Simulation summary

compound, symmetry, system, functional, computed band gap Eg [eV]
Sn3SiS6, R3, -, DSH, 1.27
BeMg3S4, I-42m, -, M05, 5.84
LuScTa2O8, C2, -, r2SCAN, 4.29
Rb2TiF5(0 1 0), Immm, slab thickness = 9.5 Å, PBEsol, 0.00
Sr2RuGa, R3m, -, HSE03, 0.00
Zr4TaS10, C2/m, "freestanding sheet, 1-layer-thick film", SCAN+rVV10, 0.00
Mg2Pd4In3(11-20), P-3m1, slab thickness = 4.5 Å, HSE06, 0.00
Zr2Ni2GeSb(1 1 0), I-42d, slab thickness = 4.2 Å, HISS, 0.00